| Formula | Space group | Case | Theory | Remark | Result |
|---|---|---|---|---|---|
| ZnIn3AsTe4 | P1 | P1 order with 39% unlike pairs | r2SCAN | - | volume per atom 33.0 Å³/atom |
| Nb3Co2Al3 | P-62m | - | PET-OMat-S (machine-learned potential) | without LO-TO splitting | highest optical phonon frequency at Γ 311 cm-1 |